Calculated properties

* H atom transfer from adsorbed CH₃CH(CH₃)NH to the Al-terminated Ni₂Al₃(101̄1) surface, leaving CH₃CH(CH₃)N*: rev-vdW-DF2 (remark: this method missed its lab check) Ea from the adsorbed reactant 1.54 eV
* amorphous oxide of Ga and Zn in the atomic ratio 2:1, O atom (neighbours Ga at 1.83 Å (which has 4 O), Ga at 1.84 Å (4 O), Zn at 1.94 Å (4 O); 2.25 Å from the defect) at an O vacancy (charge 0; the missing O was bonded to 2 Ga and 1 Zn; nearest metals Ga at 1.4 Å, Ga at 1.7 Å, Zn at 2.3 Å, Ga at 3.1 Å and Ga at 3.1 Å): r²SCAN (remark: not checked against measurements; a learned potential made the glass; with the core hole its sign may differ) initial-state oxygen 1s core-electron binding energy minus its mean value in the film without defects 0.31 eV, initial-state O 1s core-level binding energy shift relative to the same atom in the defect-free structure 0.45 eV
* interstitial oxygen near the interface between amorphous HfO₂ and the underlying amorphous InGa₃Zn₂O₈, 6.3 Å into the amorphous InGa3Zn2O8 from interface 1, bonded to 1 Ga + 1 O at charge +1, bonded to 1 Ga + 1 In + 2 Zn at charge -2: HSE (remark: one site in one model) net spin moment, q = +1 1 Bohr magnetons, nearest-neighbor distance of the O atom, to O, charge state +1 1.297 Å, IAO-based partial atomic charge on O at total charge +1 -0.18 e, largest local magnetic moment by Hirshfeld analysis, on O, charge state +1 0.53 Bohr magnetons
* clean Si₀.₅Ge₀.₅(001)-2×1 slab, band of the Si-Si stretch of SiH2 bonded to two Si (mixed with the Si-Si stretch of SiH3 bonded to Si; one mode per cell) at the reacting site after the step Si2H6(g) → Si2H5* + H* (at the two atoms of one dimer (bare Si and bare Si)), 2.5 nm² cell: GGA-PBEsol (remark: not checked against measurements; the product may have lower forms) IIR per cell (E ⊥ surface) 0.3 km/mol
* 4H-carborundum, erbium substituting for silicon (ErSi), 4H polytype, quasi-cubic (k) Si site, charge +1, 2 unpaired electrons, no free-carrier scattering, averaged over directions: PBEsol (partly with r2SCAN force constants) + T-matrix and Boltzmann transport (remark: the same calculation in r2SCAN missed its lab check on dopants that give free carriers; the defect's scattering is probably a little low; leaves out scattering by the defect's spin or reorientation; rough, as its electronic state depends on the k-points; sensitive to a small gap between the defect's levels) κL at room temperature with 1 × 10¹⁷ defects/cm³ 420 W m-1 K-1, 300 K lattice thermal conductivity at a defect density of 1E18 cm-3 392 W m-1 K-1, phonon thermal conductivity at room temperature and a defect density of 1 × 10¹⁹ cm⁻³ 291 W m-1 K-1, phonon thermal conductivity at room temperature and a defect density of 1 × 10²⁰ cm⁻³ 117 W m-1 K-1
* a 4-atom Bi cluster on Ir(111), lowest flat-lying form: r2SCAN+rVV10 d_min(Bi-Bi) in the cluster 3.46 Å, nearest-neighbor distance to a surface Ir atom 2.66 Å, Bader charge transfer from the cluster to the support (positive when the cluster loses electrons) 1.89 e, net spin magnetization of the cluster by Hirshfeld partitioning 0.0 Bohr magnetons, E_adh, frozen free-cluster reference (positive = bound) 13.92 eV
* ordered In₀.₂₅Al₀.₇₅P (space group P4̄3m, #215), calcium substituting for aluminum (CaAl), an ordered alloy: HSE (remark: not converged with the cell's size; not checked against measurements) luminescence band width at room temperature for capture of an electron by the defect with charge 0 0.30 eV
* wurtzite ZnO (space group P63mc), Al on Zn's site next to a vacancy of Zn, charge -1, C1 symmetry, local vibrational mode: the highest of 7 found about its light atoms, mainly a stretch of O-Al: r²SCAN (remark: its lab check passed, but had no case like this; the defect has a further local mode, which wasn't calculated) harmonic isotopic shift on replacing ¹⁶O with ¹⁸O at a site 1.73 Å from the defect's Al -27.9 cm-1
* elemental silicon, complex formed by zinc on a lattice site and a copper interstitial defect (Zn_Si–Cuᵢ), net spin 2 μB at charge +1 and 1 μB at charge 0: HISS (remark: the spin is unsure; such values missed their lab check) vertical photoluminescence energy for electron capture at charge +1 1.11 eV, vertical optical transition energy for electron ionization at q = 0 1.39 eV, Franck-Condon photoionization energy for hole release from charge +1 0.31 eV
* Rh (space group Fm-3m), randomly placed Ti atoms on Rh sites, 5.8 per 100 lattice sites: r2SCAN on PBEsol geometries rough proportion of the projected density of states (PDOS) at the Fermi energy due to rhodium 98 %, rough proportion of the projected density of states (PDOS) at the Fermi energy due to titanium 2 %
* aqueous conversion of [Ge(C2H4O2)(OH)(H2O)]⁺ (distorted trigonal pyramidal, singlet, ligand bound by 1 carboxyl O, protonated at carboxyl O) to [Ge(C2H3O2)(H2O)2]⁺ (trigonal pyramidal, singlet, ligand bound by 1 carboxyl O), balanced by liquid water; ligand, in any protonation state: acetate: PBE0-D3(BJ)/SMD//B3LYP-D4 with no outer waters (remark: not checked against measurements) ΔG⦵ at 25 °C 11.4 kJ mol⁻¹
* Cl–H bond cleavage in HCl* on Si-terminated Mo₃Si(110) precovered to 11.8 O per nm², 1.35 nm² cell: rev-vdW-DF2 (remark: this method missed its lab check on clean surfaces' barriers; the surface itself rearranges; an adsorbed state may be short-lived; the layer has a lower arrangement that the search missed) Ea from the adsorbed reactant 0.75 eV
* rutile tin(IV) oxide, chromium substituting for tin (CrSn), charge +1, spin 1/2, about D2h symmetry, nucleus: Cr with 6 O at 1.89 to 1.90 Å, part of the defect and with the most spin: r2SCAN on HSE06 geometries (remark: transition-metal guests' couplings missed their lab check; the ground state is unsure; the orbital term is left out, and may be large; in a test radical the isotropic part was over 25% off the all-electron value) anisotropic hyperfine constant b of ⁵³Cr (A∥ = a + 2b) 22.7 MHz
* amorphous In-Ga-Zn oxide (In:Ga:Zn = 1:3:6), O atom (neighbours Ga at 1.80 Å (which has 4 O), Zn at 1.94 Å (4 O), Zn at 1.99 Å (4 O)), defect-free, quenched sample 7: r²SCAN (remark: not checked against measurements; a learned potential made the glass) initial-state oxygen 1s core-electron binding energy minus its mean value in the film without defects -0.44 eV
* the reaction SiH2I2* → SiHI2* + H* on Si-terminated TaSi2(10-12) precovered with 7.9 Br per nm², 1.53 nm² cell: optB88-vdW//rev-vdW-DF2 (remark: the same calculation in rev-vdW-DF2 missed its lab check on clean surfaces' barriers; the surface itself rearranges; an adsorbed state may be short-lived; it may split as it lands; the layer has a lower arrangement that the search missed; the layer rearranges into a higher form than its reference, and a lower one may exist; may include a further rebuilding of the surface; the barrier may be far too high, as the top wasn't joined to the reactant; no saddle, as the path falls straight to the products) ΔE_max of the proposed path vs. adsorbed reactant 2.37 eV
* monoclinic ZrO2 (space group P21/c), Sc on Zr's site next to Sc on Zr's site, in its lowest form at each charge: DD-r2SCAN (remark: the pair may not be bound; not checked against measurements) lowest eigenvalue of the elastic dipole tensor in charge state -2, with the Fermi level at the VBM (positive for lattice expansion) -3.0 eV, middle eigenvalue of the elastic dipole tensor, charge state -2, EF at the valence band maximum (positive for lattice expansion) -2.0 eV, largest principal elastic dipole component, q = -2, Fermi level referenced to and set at the VBM (positive sign for lattice dilation) 6.8 eV
* bare (0001)-oriented Ru, band of the torsion of CH3 bonded to N (mixed with the skeletal bend at N bonded to two C, Hf and Ru; rock of CH3 bonded to N; the higher in wavenumber of 2 such; one mode per cell) at the reacting site after the step Hf(NMe2)4 → Hf(NMe2)3* + NMe2*, 1.0 nm² cell: GGA-PBEsol (remark: not checked against measurements; the product may have lower forms) IIR per cell (E ⊥ surface) 0.5 km/mol
* diamond(111), with one H on each top C atom, after replacing 9.1 H per nm² by F, removal of one surface atom as CF(g), 0.88 nm² cell: r2SCAN+rVV10 (remark: not checked against measurements; an upper bound) removal energy at the easiest site found, with any ligands taken from the surface 9.65 eV
* H-capped Ge(111) (H:Ge = 1:1 in the top layer) carrying 14.4 adsorbed O per nm², 1.25 nm² cell: r2SCAN+rVV10 (remark: a rebuilt layer, which a real surface needn't reach) total number of ruptured back bonds in the cell 21
* polar orthorhombic (Pca21) HfO2 with Ba on 3.12% of the cation sites and Ta on 6.25% of the cation sites, stress-free, one quasi-random Hf29Ta2BaO64 cell, uniform polarization reversal through the tetragonal structure: GGA-PBEsol (remark: the same calculation in r2SCAN+rVV10 missed its lab check; real films switch at far lower fields) forward-switching intrinsic Ec, from the steepest gradient of the energy–polarization path 14.7 MV/cm, Ec,int from the path's maximum slope, backward direction 14.7 MV/cm
* ordered AlSb₀.₅As₀.₅ (space group P4̄m2, #115), yttrium substituting for aluminum (YAl), an ordered alloy: HSE r_min(Y–As), charge state q = 0 2.75 Å, off-center distance of the Y dopant, charge state 0 0.28 Å
* clean GaAs(110), reaction Ga(CH3)3(g) → Ga(CH3)2* + CH3* (dissociative adsorption; Ga(CH3)2 goes to the N atom and CH3 to the Ga atom) at two bonded surface atoms (bare Ga and bare N), 1.35 nm² cell: rev-vdW-DF2//r2SCAN+rVV10 (remark: not checked against measurements; the adsorbed state is at another site) adsorption energy prior to reaction, negative for binding -0.75 eV
* third transition state in the aqueous cleavage of the Ge-O bond of Ge(OH)3-OSiH3 (a cluster model of SiGe's oxide) by HF, 4 further explicit waters, etchant at 1 mol/L, associative path; at this point: Ge-O breaks: B3LYP-D4/C-PCM Ge(central)–O(leaving) bond length 2.612 Å, absolute value of the imaginary frequency 43 cm-1
* gallium mononitride, sulfur substituting for nitrogen (SN), charge +1, C3v symmetry, local vibrational mode: the highest of 2, in a phonon gap: HSE06 at r2SCAN's lattice (remark: its lab check passed, but had no case like this) harmonic frequency ω 402 cm-1
* ordered Mg₀.₇₅Cd₀.₂₅Te (space group P4̄3m, #215), beryllium substituting for magnesium (BeMg), an ordered alloy: r2SCAN+rVV10 net atomic charge of Be from Bader analysis, defect charge state 0 1.57 e
* SiMe3Cl adsorbed on bare amorphous Al2O3, coverage 0.90 per nm², intact: r2SCAN+rVV10 (remark: one small patch, and a learned potential made the glass; at best metastable, as a reacted form is lower in r2SCAN+rVV10) adsorbate charge state from Bader charge analysis (net charge, electron gain negative) 0.01 e, adsorption-induced vacuum level shift -1.15 eV
* H₂O* + Cl* → HCl* + OH* reaction on η2-phase CuAl(001) (Al/Cu-terminated, b < c < a): rev-vdW-DF2 (remark: not checked against measurements) reaction energy relative to isolated adsorbed species, without coadsorbate interactions 0.77 eV
* the reaction SiIOCH3* → CH3O* + SiI* on Si-terminated HfSi(210) (axes b < c < a): RPBE//rev-vdW-DF2 (remark: not checked against measurements) reaction energy relative to isolated adsorbed species, without coadsorbate interactions -0.21 eV
* an extra Ge atom in amorphous Ru50Ti50, relaxed from the largest voids, mean over sites: PBEsol on r2SCAN geometries (remark: not checked against measurements; a learned potential made the glass) solution energy with respect to elemental bulk Ge -0.77 eV, insertion energy at the transition state of the easiest hop, with respect to bulk Ge 0.34 eV
* a-Ga₂O₃, one Ne atom, at one cell's bottleneck, in a ring of 4 Ga and 4 O atoms, centred 2.03 Å from the nearest atom of the undisturbed glass, closest contact Ne to O 2.20 Å: r2SCAN on r2SCAN+rVV10 geometries (remark: not checked against measurements; a learned potential made the glass) permeation activation energy EP (maximum along the most favorable pathway through the glass, measured from the free gas) 2.37 eV, overall diffusion barrier along the optimal minimum-energy path (MEP) through the glass, referenced to the lowest-energy site 1.94 eV
* h-BN-like ZnS with 33.3% Cd substitution on the cation sublattice, layers constrained to be planar, stress-free, one quasi-random Zn32Cd16S48 cell: GGA-PBEsol (remark: not checked against measurements) unit-cell parameter a 4.081 Å, lattice parameter c 5.719 Å
* gas-phase dissociation Hf(NHMe)(NMe2)3 → Hf(NMe2)3 + NHMe: r2SCAN-D4//ωB97X-D3(BJ) (remark: not checked against measurements) 0 K bond dissociation energy 4.06 eV